Simulation summary

Formula, Space group, System, Method, Remark, Result
La₂PPd₆, -, "slab cut parallel to the (0001) plane, about 11 Å thick (on the ordered crystal's own axes)", TASK, -, density of states within about 0.2 eV of the Fermi energy 0.323 states/eV per atom
AuMnO₃, P2₁/m, "(100) facet, 4.4 Å film", r2SCAN+rVV10, not the ground state, electron affinity χ 5.28 eV